Calculated properties

1. In-Zn-O in the amorphous phase (In:Zn at. ratio 5:1), In atom (bonded to 5 O; 3.52 Å from the defect) at interstitial H (charge +1; as a hydroxyl; nearest metals Zn at 2.4 Å, In at 2.6 Å, Zn at 2.7 Å, In at 2.7 Å and In at 2.8 Å): HSE06 on r2SCAN geometries (remark: such values missed their lab check, which had only other elements; a learned potential made the glass) quadrupole coupling C_Q of ¹¹⁵In -187 MHz
2. amorphous In-Zn oxide (In:Zn = 1:1), In atom (bonded to 5 O; 2.93 Å from the defect) at an O vacancy holding two H (charge +2; as one H on metal and a hydroxyl; the missing O was bonded to 3 In and 1 Zn; nearest metals Zn at 1.8 Å, In at 2.2 Å, In at 2.3 Å, In at 2.8 Å and In at 3.0 Å): HSE06 on r2SCAN geometries (remark: such values missed their lab check, which had only other elements; a learned potential made the glass) quadrupole coupling C_Q of ¹¹⁵In -83 MHz
3. amorphous 3:2:1 indium-gallium-zinc oxide, In atom (bonded to 6 O at 2.07 to 2.48 Å), defect-free, quenched sample 5: LAK on r2SCAN geometries (remark: such values missed their lab check, which had only other elements; a learned potential made the glass) quadrupole coupling C_Q of ¹¹⁵In 280 MHz
4. amorphous In2O3, In atom (bonded to 5 O; 3.62 Å from the defect) at interstitial H (charge +1; as a hydroxyl; nearest metals In at 2.5 Å, In at 2.6 Å, In at 2.6 Å, In at 3.0 Å and In at 3.4 Å): r2SCAN (remark: such values missed their lab check, which had only other elements; a learned potential made the glass) quadrupole coupling C_Q of ¹¹⁵In 247 MHz, field-gradient asymmetry η 0.68
5. amorphous 3:1:1 indium-gallium-zinc oxide, In atom (with a share of the trapped electrons; neighbours O at 2.03, 2.10, 2.26 and 2.52 Å; nearest metal In at 2.85 Å; 1.89 Å from the defect) at an O vacancy (charge 0; the missing O was bonded to 4 In; nearest metals In at 1.8 Å, In at 1.9 Å, In at 2.3 Å, In at 2.8 Å and Zn at 3.8 Å): LAK on r2SCAN geometries (remark: such values missed their lab check, which had only other elements; a learned potential made the glass; the structure isn't a minimum in HSE06; includes a lasting rearrangement of the glass; the sign means little, as η is near 1) quadrupole coupling C_Q of ¹¹⁵In -270 MHz, field-gradient asymmetry η 0.96
6. amorphous In-Ga oxide (In:Ga = 1:5), In atom (bonded to 6 O; 3.47 Å from the defect) at interstitial H (charge -1; as a hydroxyl; nearest metals Ga at 2.6 Å, Ga at 2.7 Å, Ga at 2.8 Å, Ga at 2.9 Å and Ga at 3.0 Å): HSE06 on r2SCAN geometries (remark: such values missed their lab check, which had only other elements; a learned potential made the glass; metals trap two of the electrons, and in HSE06 such forms are almost never as stable as charge +1; includes a lasting rearrangement of the glass) quadrupole coupling C_Q of ¹¹⁵In -186 MHz
7. amorphous In-Ga oxide (In:Ga = 1:2), In atom (bonded to 5 O; 3.08 Å from the defect) at an O vacancy holding two H (charge 0; as two H on metals; the missing O was bonded to 2 In and 1 Ga; nearest metals Ga at 1.9 Å, Ga at 2.7 Å, In at 2.9 Å, Ga at 3.2 Å and In at 3.3 Å): HSE06 on r2SCAN geometries (remark: such values missed their lab check, which had only other elements; a learned potential made the glass) quadrupole coupling C_Q of ¹¹⁵In 206 MHz
8. In-Ga-O in the amorphous phase (In:Ga at. ratio 1:1), In atom (bonded to 6 O at 2.06 to 2.48 Å), defect-free, quenched sample 5: LAK on r2SCAN geometries (remark: such values missed their lab check, which had only other elements; a learned potential made the glass) quadrupole coupling C_Q of ¹¹⁵In -147 MHz
9. amorphous 1:1:2 indium-gallium-zinc oxide, In atom (bonded to 5 O and 1 H; to 6 O without the defect; 1.91 Å from the defect) at an O vacancy holding two H (charge 0; as two H on metals; the missing O was bonded to 2 In and 2 Zn; nearest metals Zn at 1.8 Å, In at 2.2 Å, In at 2.4 Å, Zn at 2.6 Å and Ga at 3.3 Å): r2SCAN (remark: such values missed their lab check, which had only other elements; a learned potential made the glass) quadrupole coupling C_Q of ¹¹⁵In -188 MHz, field-gradient asymmetry η 0.28
10. amorphous 10:1:1 indium-gallium-zinc oxide, In atom (bonded to 6 O; 3.80 Å from the defect) at an O vacancy holding one H (charge +1; as H on metal; the missing O was bonded to 4 In; nearest metals In at 2.1 Å, In at 2.1 Å, In at 2.5 Å, In at 2.9 Å and Zn at 3.7 Å): HSE06 on r2SCAN geometries (remark: such values missed their lab check, which had only other elements; a learned potential made the glass) quadrupole coupling C_Q of ¹¹⁵In 251 MHz
11. low-density amorphous InGaZnO$_4$ (4.75 g/cm³), In atom (with a share of the trapped electrons; neighbours O at 2.12, 2.13, 2.25, 2.28 and 2.37 Å; nearest metal In at 2.80 Å; 2.38 Å from the defect) at an O vacancy with one H 3.0 Å away (charge -1; as H on metal; the missing O was bonded to 2 In and 1 Zn; the metals nearest to the vacant site are In at 1.4 Å, In at 2.4 Å, Zn at 2.6 Å, Ga at 3.1 Å and In at 3.7 Å): HSE06 on r2SCAN geometries (remark: such values missed their lab check, which had only other elements; a learned potential made the glass; metals trap two of the electrons, and in HSE06 such forms are almost never as stable as charge +1) quadrupole coupling C_Q of ¹¹⁵In 225 MHz, field-gradient asymmetry η 0.59
12. amorphous In-Ga oxide (In:Ga = 3:1), In atom (neighbours O at 2.11, 2.13, 2.20, 2.30 and 2.38 Å; H at 1.81 Å; nearest metal In at 3.22 Å; 1.81 Å from the defect) at an O vacancy holding two H (charge 0; as two H on metals; the missing O was bonded to 4 In; nearest metals In at 2.2 Å, In at 2.2 Å, In at 2.2 Å, In at 2.4 Å and In at 3.7 Å): LAK on r2SCAN geometries (remark: such values missed their lab check, which had only other elements; a learned potential made the glass) quadrupole coupling C_Q of ¹¹⁵In -241 MHz, field-gradient asymmetry η 0.15